Calculated properties

Formula & Symmetry & Method & Crystallographic density D$_{x}$ [g/cm^3] & E$_{compound}$ − E$_{competing}$ phases [meV/atom] & Energy of cohesion [eV/atom] \\
\hline
Cu2 Mg1 S2 Se2 Si1 & C2 & r2SCAN & 4.13 & 22 & 3.88 \\